First-principles data

Calculations on an ordered monolayer of the thiol C7H8S (R-SH → RS* + H*, R = benzyl, H* on a surface anion) on bare anatase TiO2(101) (2.58 molecules per nm², 1 per cell) with rev-vdW-DF2 (remark: this kind of calculation missed its lab check; protons moved, so the layer isn't quite the equation's product) yield a d_SAM (top uncoated-surface atom to top adsorbate atom, excl. H) of 4.3 Å.

Calculations on an ordered monolayer of the thiol C8H18S (R-SH → RS* + ½ H2, R = octyl) on unmodified aluminum (111) (1-molecule cell, 4.84 molecules/nm²) with rev-vdW-DF2 (remark: this kind of calculation missed its lab check) yield a d_SAM (top uncoated-surface atom to top adsorbate atom, excl. H) of 10.8 Å.

Calculations on an ordered monolayer of the carboxylic acid C8H8O2 (R-COOH → RCOO* + ½ H2, R = benzyl) on bare Cu(100) (3.94 molecules per nm², 2 per cell) with rev-vdW-DF2 (remark: this kind of calculation missed its lab check) yield a d_SAM (top uncoated-surface atom to top adsorbate atom, excl. H) of 6.6 Å.

Calculations on an ordered monolayer of the sulfonic acid C4H10O3S (R-SO3H → RSO3* + ½ H2, R = butyl) on unmodified gold (111) (1-molecule cell, 3.43 molecules/nm²) with rev-vdW-DF2 (remark: this kind of calculation missed its lab check; without the herringbone reconstruction) yield a d_SAM (top uncoated-surface atom to top adsorbate atom, excl. H) of 6.3 Å.

Calculations on an ordered monolayer of C6H6O (R-OH → RO* + ½ H2, R = phenyl) on unmodified tantalum (110) (2-molecule cell, 3.72 molecules/nm²) with rev-vdW-DF2 (remark: this kind of calculation missed its lab check; a ring has leant over, and binds through its carbons) yield a d_SAM (top uncoated-surface atom to top adsorbate atom, excl. H) of 4.0 Å.

Calculations on an ordered monolayer of the carboxylic acid C12H22O2 (R-COOH → RCOO* + H*, R = undec-10-enyl, H* on a surface anion) on clean rutile SnO2 (110) surface (2-molecule cell, 4.66 molecules/nm²) with rev-vdW-DF2 (remark: this kind of calculation missed its lab check; sensitive to the slab's thickness; not every molecule is bonded to the surface; protons moved, so the layer isn't quite the equation's product) yield a d_SAM (top uncoated-surface atom to top adsorbate atom, excl. H) of 13.0 Å.

Calculations on an ordered monolayer of the sulfonic acid C6H6O3S (R-SO3H → RSO3* + ½ H2, R = phenyl) on unmodified ruthenium (0001) (2-molecule cell, 3.97 molecules/nm²) with rev-vdW-DF2 (remark: this kind of calculation missed its lab check) yield a d_SAM (top uncoated-surface atom to top adsorbate atom, excl. H) of 7.2 Å.

With rev-vdW-DF2, we obtain for an ordered monolayer of the thiol C2H6S (R-SH → RS* + ½ H2, R = ethyl) on unmodified platinum (111) (1-molecule cell, 3.75 molecules/nm²) (remark: this kind of calculation missed its lab check) a d_SAM (top uncoated-surface atom to top adsorbate atom, excl. H) of 3.7 Å.

With rev-vdW-DF2, we obtain for an ordered monolayer of the phosphonic acid C6H7O3P (R-PO(OH)2 → RPO3H* + ½ H2, R = phenyl) on bare Pd(111) (4.36 molecules per nm², 2 per cell) (remark: this kind of calculation missed its lab check; r2SCAN+rVV10's magnetism here may be an artefact; without spin, though the layer may be magnetic) a d_SAM (top uncoated-surface atom to top adsorbate atom, excl. H) of 7.3 Å.

With rev-vdW-DF2, we obtain for an ordered monolayer of the thiol C6H6S (R-SH → RS* + ½ H2, R = phenyl) on unmodified rhenium (0001) (2-molecule cell, 3.81 molecules/nm²) (remark: this kind of calculation missed its lab check; a ring has leant over, and binds through its carbons) a d_SAM (top uncoated-surface atom to top adsorbate atom, excl. H) of 4.7 Å.